Computed values

With LDA, we obtain for BaZnSi3 (I4mm) an average volume per atom of 19.5 Å³/atom.
Calculations on BaPdH$_{2}$ (R-3m) with PET-OMat-S (machine-learned potential) yield an average volume per atom of 20.7 Å³/atom.
Calculations on BaLaTe$_{2}$ (R-3m) (+2% (0001) biaxial strain, out-of-plane dimension fixed) with HSEsol+SOC yield a calculated band gap of 0.00 eV.
Calculations on Ba$_{2}$Cu$_{2}$CoO$_{2}$Se$_{2}$ (I4/mmm) with PET-OMat-S (machine-learned potential) (remark: doubtful: it relaxed to a cell whose proportions differ from the given one's by over 8%) yield an elastic stiffness constant C$_{44}$ of 11.46 GPa, a Poisson's ratio from the Hill-averaged bulk and shear moduli of 0.360, a longitudinal sound speed in the polycrystalline material of 3.966 km/s, a polycrystalline shear wave velocity of 1.857 km/s and a Debye temperature Θ$_{D}$ from the average sound velocity of 233.6 K.